Calculated properties

| compound | symmetry | case | functional | result | measured |
|---|---|---|---|---|---|
| AsTeS₂ | P1 | arsenic-site germanium | r²SCAN+rVV10, against HSE06's band edges | depth of the deepest CTL from the closest band edge 0.61 eV; donor transition level below the conduction band minimum 0.98 eV; depth of the impurity acceptor level above the top of the valence band 0.61 eV | - |
| Ir₃Be₂Si | P3̄m1 | interstitial hydrogen | r2SCAN | H–host binding energy for a single guest atom -1.22 eV; volume occupied by a single inserted H atom 3.0 Å³; Δμ_tot of the cell upon incorporation of a single H atom 0.00 μ_B | - |
| ScSi2 | Cmcm | - | r2SCAN | crystallographic density Dx 3.33 g/cm^3; energy relative to the most stable decomposition products 73 meV/atom; cohesive energy per atom 4.96 eV/atom; total DOS at the Fermi energy 0.35 per eV per atom | - |
| Ca₆HgSn₂Te₉ | P3̄1m | - | r2SCAN | ΔHf -1.3 eV/atom | - |
| WO2Cl2 | Cc | - | r²SCAN+D4 | ΔHf -1.8 eV/atom | WO2Cl2 (phase not stated): formation enthalpy = -791 kJ/mol (single crystal) |
| NaTaTe₂ | P2₁/m | - | r²SCAN+rVV10 | minimum anti-site pair energy 3.43 eV | - |
| Mo₉O₂₃F₈ | P1 | - | r²SCAN+U+rVV10 | atomic volume 14 Å3/atom | - |
| Mg₆Zn₇InTe₇Se₇ | P1 | - | HSEsol | atomic volume 27 Å3/atom | - |
| Sc₆Se₅S | C2/m | - | r2SCAN | magnetization M 0.0 μB/atom | - |
| PaCoSi | Pnma | - | r²SCAN, from the Fermi surface | direction-averaged plasma frequency 0.63 eV | - |
| SrMg₂As₂ | P3̄m1 | - | r²SCAN+rVV10 | ΔHf -1.2 eV/atom | - |
| MnAl₆ | Cmcm | - | r2SCAN | largest site-resolved magnetic moment 1.63 μ_B; volume magnetization μ0M 0.00 T; spin polarization ratio at the Fermi energy (absolute value) 0.00 % | - |
| AlMo₃Si₂ON₈H₃ | Cm | - | r²SCAN+rVV10 | magnetization M 0.0 μB/atom | - |
| Bi₂Te₃ | P3̄1c | - | r²SCAN+D4 | magnetization M 0.0 μB/atom | - |
| Ag₃PSe₄ | Pmn2₁ | - | HSE06 | calculated lowest direct bandgap 1.31 eV; calculated band-gap energy (incl. SOC) 1.31 eV; crystallographic density Dx 5.50 g/cm^3; energy relative to the most stable decomposition products -21 meV/atom | - |
| LaPd₂ | P6̄2m | - | r2SCAN | calculated E_gap 0.0 eV | - |